Computed values

Crystal	System	Theory	Remark	Result
amorphous In-Ga-Zn oxide (In:Ga:Zn = 2:3:1)	In atom (bonded to 6 O; 2.79 Å from the defect) at interstitial H (charge -1; as a hydroxyl; nearest metals Ga at 2.4 Å, Zn at 2.6 Å, In at 2.8 Å, Ga at 3.0 Å and Ga at 3.1 Å)	DFT (r2SCAN)	such values missed their lab check, which had only other elements; a learned potential made the glass; metals trap two of the electrons, and in HSE06 such forms are almost never as stable as charge +1; includes a lasting rearrangement of the glass; the sign means little, as η is near 1	quadrupole coupling C_Q of ¹¹⁵In -125 MHz; field-gradient asymmetry η 0.92
amorphous In-Zn oxide (In:Zn = 5:1)	In atom (bonded to 6 O; 3.29 Å from the defect) at interstitial H (charge -1; as H on metal; nearest metals Zn at 1.8 Å, In at 2.0 Å, In at 3.3 Å, In at 3.3 Å and In at 3.4 Å)	HSE06 on r2SCAN geometries	such values missed their lab check, which had only other elements; a learned potential made the glass; usually not the lowest form at this charge	quadrupole coupling C_Q of ¹¹⁵In 182 MHz
amorphous In-Ga oxide (In:Ga = 3:1)	In atom (bonded to 5 O; to 6 O without the defect; 2.63 Å from the defect) at an O vacancy (charge +2; the missing O was bonded to 3 In; nearest metals In at 2.4 Å, In at 2.6 Å, In at 2.8 Å, In at 2.8 Å and Ga at 2.9 Å)	DFT (r2SCAN)	such values missed their lab check, which had only other elements; a learned potential made the glass	quadrupole coupling C_Q of ¹¹⁵In 241 MHz; field-gradient asymmetry η 0.68
In-Ga-Zn oxide (amorphous, 5:1:6 metal atomic ratio)	In atom (neighbours O at 2.18, 2.23, 2.24, 2.25 and 2.30 Å; H at 1.77 Å; nearest metal Zn at 2.96 Å; 1.77 Å from the defect) at interstitial H (charge -1; as H on metal; nearest metals In at 1.8 Å, In at 1.9 Å, In at 2.8 Å, Ga at 3.1 Å and In at 3.5 Å)	DFT (r2SCAN)	such values missed their lab check, which had only other elements; a learned potential made the glass; usually not the lowest form at this charge; includes a lasting rearrangement of the glass	quadrupole coupling C_Q of ¹¹⁵In -229 MHz; field-gradient asymmetry η 0.43
In-Ga-Zn oxide (amorphous, 5:1:3 metal atomic ratio)	In atom (bonded to 6 O at 2.18 to 2.39 Å), undefected host, quenched structure no. 5	LAK on r2SCAN geometries	such values missed their lab check, which had only other elements; a learned potential made the glass	quadrupole coupling C_Q of ¹¹⁵In 196 MHz
In-Ga-Zn oxide (amorphous, 2:1:3 metal atomic ratio)	In atom (bonded to 6 O at 2.08 to 2.48 Å), undefected host, quenched structure no. 6	r2SCAN with semicore states	such values missed their lab check, which had only other elements; a learned potential made the glass	quadrupole coupling C_Q of ¹¹⁵In -216 MHz
amorphous In-Ga-Zn oxide (In:Ga:Zn = 10:1:1)	In atom (bonded to 6 O at 2.06 to 2.48 Å), defect-free, quenched sample 6	LAK on r2SCAN geometries	such values missed their lab check, which had only other elements; a learned potential made the glass	quadrupole coupling C_Q of ¹¹⁵In 319 MHz
In-Ga-Zn oxide (amorphous, 4:1:1 metal atomic ratio)	In atom (bonded to 6 O; 2.75 Å from the defect) at an O vacancy (charge +2; the missing O was bonded to 3 In; nearest metals In at 2.3 Å, In at 2.5 Å, In at 2.8 Å, In at 3.0 Å and In at 3.1 Å)	LAK on r2SCAN geometries	such values missed their lab check, which had only other elements; a learned potential made the glass	quadrupole coupling C_Q of ¹¹⁵In -439 MHz
amorphous-phase In₂O₃	In atom (bonded to 5 O; 2.77 Å from the defect) at an O vacancy holding two H (charge +2; as one H on metal and a hydroxyl; the missing O was bonded to 4 In; nearest metals In at 2.1 Å, In at 2.1 Å, In at 2.4 Å, In at 2.6 Å and In at 3.5 Å)	LAK on r2SCAN geometries	such values missed their lab check, which had only other elements; a learned potential made the glass	quadrupole coupling C_Q of ¹¹⁵In -171 MHz
In-Ga-Zn oxide (amorphous, 1:1:4 metal atomic ratio)	In atom (bonded to 5 O; 3.56 Å from the defect) at an O vacancy (charge 0; the missing O was bonded to 4 Zn; nearest metals Zn at 1.6 Å, Zn at 1.9 Å, Zn at 1.9 Å, Zn at 3.0 Å and In at 3.6 Å)	DFT (r2SCAN)	such values missed their lab check, which had only other elements; a learned potential made the glass	quadrupole coupling C_Q of ¹¹⁵In 176 MHz; field-gradient asymmetry η 0.62
amorphous In-Ga oxide (In:Ga = 2:1)	In atom (bonded to 6 O; 3.50 Å from the defect) at an O vacancy (charge +2; the missing O was bonded to 4 In; nearest metals In at 2.2 Å, In at 2.4 Å, In at 2.6 Å, In at 2.7 Å and In at 3.5 Å)	DFT (r2SCAN)	such values missed their lab check, which had only other elements; a learned potential made the glass; the sign means little, as η is near 1	quadrupole coupling C_Q of ¹¹⁵In -118 MHz; field-gradient asymmetry η 1
amorphous In-Ga-Zn oxide (In:Ga:Zn = 1:3:6)	In atom (bonded to 5 O and 1 H; to 6 O without the defect; 1.94 Å from the defect) at an O vacancy holding one H (charge -1; as H on metal; the missing O was bonded to 1 In, 1 Ga and 2 Zn; nearest metals Zn at 1.6 Å, Zn at 1.8 Å, Ga at 2.2 Å, In at 2.3 Å and Zn at 2.6 Å)	DFT (r2SCAN)	such values missed their lab check, which had only other elements; a learned potential made the glass; it may ionize in a larger cell; metals trap two of the electrons, and in HSE06 such forms are almost never as stable as charge +1	quadrupole coupling C_Q of ¹¹⁵In 275 MHz; field-gradient asymmetry η 0.54
non-crystalline In-Ga oxide of metal composition In:Ga = 1:2	In atom (bonded to 5 O at 2.05 to 2.28 Å), undefected host, quenched structure no. 3	LAK on r2SCAN geometries	such values missed their lab check, which had only other elements; a learned potential made the glass	quadrupole coupling C_Q of ¹¹⁵In -283 MHz
amorphous In-Ga-Zn oxide (In:Ga:Zn = 3:2:1)	In atom (bonded to 5 O at 2.03 to 2.37 Å), defect-free, quenched sample 3	r2SCAN with semicore states	such values missed their lab check, which had only other elements; a learned potential made the glass	quadrupole coupling C_Q of ¹¹⁵In 186 MHz
non-crystalline In-Ga oxide of metal composition In:Ga = 1:1	In atom (bonded to 5 O; 3.83 Å from the defect) at an O vacancy holding one H (charge -1; as H on metal; the missing O was bonded to 4 In; nearest metals In at 2.0 Å, In at 2.1 Å, In at 2.3 Å, In at 2.4 Å and In at 3.8 Å)	DFT (r2SCAN)	such values missed their lab check, which had only other elements; a learned potential made the glass; it may ionize in a larger cell; metals trap two of the electrons, and in HSE06 such forms are almost never as stable as charge +1	quadrupole coupling C_Q of ¹¹⁵In -160 MHz; field-gradient asymmetry η 0.55
non-crystalline In-Zn oxide of metal composition In:Zn = 1:5	In atom (with a share of the trapped electrons; neighbours O at 2.13, 2.20, 2.24, 2.39 and 2.42 Å; nearest metal Zn at 2.60 Å; 3.0 Å from the defect) at interstitial H (charge -1; as a hydroxyl; nearest metals Zn at 2.5 Å, Zn at 2.5 Å, Zn at 2.6 Å, Zn at 2.7 Å and In at 2.9 Å)	HSE06 on r2SCAN geometries	such values missed their lab check, which had only other elements; a learned potential made the glass; it may ionize in a larger cell; metals trap two of the electrons, and in HSE06 such forms are almost never as stable as charge +1; includes a lasting rearrangement of the glass	quadrupole coupling C_Q of ¹¹⁵In -248 MHz; field-gradient asymmetry η 0.36